formula, symmetry, theory, remark, formation energy [eV/atom], experiment
V6Mo3ZnW2 intermetallic, No. 71, MACE-MPA-0 (machine-learned potential), -, -0.08, -
SrAg2PbCl6, R-3, r2SCAN+rVV10, -, -1.52, -
yttrium zirconium nitride Y3Zr2N4, No. 164, PET-OMAD-S (machine-learned potential), -, -1.72, -
Li3NbSe3Te, R3m, PET-OMAD-S (machine-learned potential), -, -0.87, -
ordered Sc0.2In0.4Ga0.4N, No. 44, PET-MAD-S 1.6+D3(BJ) (machine-learned potential), -, -0.68, -
BAl3N2P2, P3m1, LDA, doubtful: it includes the strain energy of another functional's geometry, -0.43, -
Rh2CuAl intermetallic, No. 123, HSE, doubtful: it includes the strain energy of another functional's geometry, -0.66, -
Hg4S3Te, Pmn21, LDA, doubtful: it includes the strain energy of another functional's geometry, -0.23, -
Ti3In intermetallic, No. 139, RPA@r2SCAN, -, -0.17, -
ordered Rb0.5K0.5TlBr1.5Cl0.5, No. 6, PET-MAD-S 1.6 (machine-learned potential), -, -1.61, -
Fe5Pt intermetallic, No. 65, r²SCAN, -, -0.16, -
titanium niobium silicide Ti2NbSi2, No. 127, rMS-RPBEl, -, -0.75, -
ordered Hg0.4Mg0.6S0.6Te0.4, No. 160, r²SCAN, -, -0.89, -
MoSeTe, No. 6, rVV10, -, -0.37, -
ZnKCsSiTe4, No. 23, GGA-PBEsol, -, -0.58, -
ordered IrSbTe0.25Se0.75, No. 146, PET-OMat-S (machine-learned potential), -, -0.42, -
LiSn, P2/m, rev-vdW-DF2, doubtful: it includes the strain energy of another functional's geometry, -0.34, LiSn (ζ): formation enthalpy = -70.2 kJ/mol
Bi3K3Te2SSe3, No. 8, optB88-vdW, -, -0.81, -
lithium calcium iodide Li2CaI4, No. 12, PET-OMat-S (machine-learned potential), -, -1.50, -
Co4Sc2BCSi2, No. 38, HSE, -, -0.39, -
SrAu2SiS3Se, P1, rev-vdW-DF2, doubtful: it includes the strain energy of another functional's geometry, -0.82, -
InAl2Bi3 intermetallic, No. 44, r2SCAN+D3(BJ), -, 0.01, -
HfPd2, I4/mmm, N12, -, -0.78, -
ordered Hg0.25Zn0.75S0.75Te0.25, No. 160, GGA-PBEsol, -, -0.52, -